First-principles data

PtNiSn$_2$ (P$\bar{3}$m1) by optB86b-vdW → E$_f$ -0.5 eV/atom
RhIr$_3$O$_8$ (Cmmm) by DFT-LDA → calculated band gap 0.0 eV
HfZrW$_2$Mo$_2$ (Imm2) by DFT-LDA (remark: doubtful: it includes the strain energy of another functional's geometry) → E$_f$ -0.1 eV/atom
GaAl$_2$N$_3$ (C222), at p = 2.5 GPa by PET-OMat-S+D3(BJ) (machine-learned potential) → mean atomic volume 11 Å³/atom
RuCoPtSi$_6$ (Cmmm) by MACE-MPA-0 (machine-learned potential) → B$_0$ 150 GPa
CuCd4P3 (P-6m2), at 1 GPa by GGA-PBEsol → mean atomic volume 19 Å³/atom
Hf$_2$Ta$_3$C$_5$ (R$\bar{3}$m), uniaxially strained by +1% along [1$\bar{1}$00] by GGA-PBEsol → cell length a 3.210 Å, c lattice constant 38.97 Å, density ρ 13.83 g/cm^3, average nearest-neighbor distance 2.246 Å, shortest C–neighbor distance in the first coordination shell 2.229 Å, longest C bond length in the first coordination shell 2.309 Å
sulvanite-type copper niobium sulfide by GGA-PBEsol → calculated direct band gap 2.104 eV
zinc-blende mercuric oxide by DFT-LDA → E$_f$ -0.4 eV/atom [measured: HgO (yellow, Pnma): formation enthalpy = -90.21 kJ/mol (298 K)]
HfSnSi2O8 (I-4m2) by GGA-PBEsol → cell length a 6.541 Å, c lattice constant 6.014 Å, density ρ 6.213 g/cm^3, average nearest-neighbor distance 1.713 Å
GdMnP (P-62m) by PBE+U → maximum site-projected spin moment 7.010 Bohr magnetons
ZrNbO$_4$ (R$\bar{3}$m) by GGA-PBEsol → density ρ 6.604 g/cm^3, average nearest-neighbor distance 2.141 Å, cell length a 3.546 Å, c lattice constant 17.19 Å, average distance from the Nb site to its 8 nearest neighbors 2.144 Å